{"formula": "SiSn", "sg": "R-3m", "xc": "DFT (PBEsol)", "electronic DOS in a window of about ±0.2 eV centered on the Fermi energy [states/eV per atom]": 0.252, "average electron speed at the Fermi level [10⁵ m/s]": 4.487}
{"formula": "Ge2ZrTiO6", "sg": "P4mm", "xc": "HSE06 hybrid DFT", "computed band-gap energy [eV]": 2.34}
{"formula": "monoclinic AuGaTe2", "sg": "C2/m", "xc": "DFT (PBE)", "computed band-gap energy [eV]": 0.00}
{"formula": "PbSiC2", "sg": "P63mc", "xc": "PET-MAD-S 1.6 (machine-learned potential)", "K0 [GPa]": 134}
{"formula": "trigonal GeSi5", "sg": "P3m1", "xc": "r2SCAN meta-GGA", "mean atomic volume [Å³ per atom]": 20.5}
{"formula": "monoclinic ZrTi2O6", "sg": "C2", "xc": "DFT-LDA", "me* [m₀]": 1.20}
{"formula": "monoclinic CdHgZn3Te5", "sg": "Cm", "case": "uniaxial [001] strain of +1%", "xc": "PET-OMat-S (machine-learned potential)", "E_strain [meV per atom]": 0.298, "uniaxial stress (tension positive) [GPa]": 0.304}
{"formula": "cubic V6AuSi", "sg": "Pm-3", "xc": "PW91", "electronic DOS in a window of about ±0.2 eV centered on the Fermi energy [states/eV per atom]": 1.822, "maximum local spin moment [Bohr magnetons]": 0.000}
{"formula": "tetragonal TaNbSe5", "sg": "I4mm", "case": "pressure: 4 GPa", "xc": "MACE-MPA-0 (machine-learned potential)", "mean atomic volume [Å³ per atom]": 36.4}
{"formula": "tetragonal Bi2OSeCl2", "sg": "P-4m2", "case": "using the Bi2OSCl2 cell parameters", "xc": "r²SCAN+D3(BJ)", "computed smallest valence-to-conduction band gap at the same k-point [eV]": 1.991}
{"formula": "trigonal MgSiP2", "sg": "P3m1", "xc": "DFT (PBE)", "formation energy from the elements [eV per atom]": -0.24}
{"formula": "SnPb3Te4", "sg": "R3m", "xc": "DFT (PBEsol)", "mean atomic volume [Å³ per atom]": 32.9}
{"formula": "monoclinic KBaFe4As4", "sg": "C2/m", "case": "+1.5% equibiaxial strain in (100)", "xc": "DFT (PBEsol)", "magnetic moment [μ_B/atom]": 0.11}
{"formula": "orthorhombic MgZn3S4", "sg": "Pmm2", "case": "+3% biaxial strain in (001), no Poisson relaxation", "xc": "DFT-LDA", "me* [m₀]": 0.17}
{"formula": "paraelectric hexagonal YMnO3", "sg": "P63/mmc", "case": "ferromagnetic (0001) sheets with alternating magnetization", "measured": "YMnO3 (hexagonal, P63cm): saturation moment per atom 0.04 μB (in a saturating field, average per Mn over oxygen-deficient strained film on Al2O3 with coexisting ferromagnetic and antiferromagnetic regions, SQUID magnetometry)", "xc": "DFT (PBEsol)", "magnetic moment [μ_B/atom]": 0.00}
{"formula": "monoclinic SnReS4", "sg": "P2/m", "xc": "rev-vdW-DF2", "volumetric mass density [g/cc]": 5.962, "avg. NN distance rNN [Å]": 2.425, "a [Å]": 5.438, "b-axis lattice constant [Å]": 3.383, "c-axis lattice parameter [Å]": 6.569, "β (conventional cell) [degrees]": 93.38}